DFT results

crystal	space group	functional	formation enthalpy [eV atom⁻¹]
La2MgMoO6	P-1, #2	r2SCAN+U	-3.18
AgNi(SO4)2	C2/m, #12	r2SCAN+U	-1.31
Ge2As2Se5	P-3m1, #164	r2SCAN+rVV10	-0.13
lutetium tritelluride	Cmcm, #63	r2SCAN+rVV10	-0.94
CrSnSbO6	P42nm, #102	r2SCAN+U	-1.99
magnesium boron nitride	P4/mmm, #123	r2SCAN meta-GGA	-0.99
Sr2RhTaO6	I4/m	r2SCAN meta-GGA	-2.75
MgCo2O4	Fd-3m	r2SCAN+U	-1.78
Hg2Cd3SeS4	I-4m2, #119	r2SCAN+rVV10	-0.55
VP2O7	Fdd2	r2SCAN+U	-2.43
α-titanium nitride bromide	-	r2SCAN+rVV10	-1.64
Ca3RuO6	R-3, #148	r2SCAN meta-GGA	-2.41